DFT results

HISS predicts that interstitial F in amorphous In-Ga-Zn oxide (In:Ga:Zn = 5:1:3) (at a site where it rests at charge -1 as a fluoride ion, with F bonded to In at 2.23 Å, Zn at 2.24 Å, In at 2.26 Å, Fermi level at the conduction band minimum, against ½F2) (remark: a learned potential made the glass; not checked against measurements; one site in one model) has an E<sub>f</sub> (q = -1) of -3.62 eV. ωB97M-V//ωB97X-D3(BJ) gives the gas-phase dissociative ionization e⁻ + GeCl3(OtBu) → GeCl3 + OtBu⁺ (rearranged) + 2 e⁻ (remark: not checked against measurements) a thermochemical threshold E<sub>th</sub>(0 K) of 9.50 eV.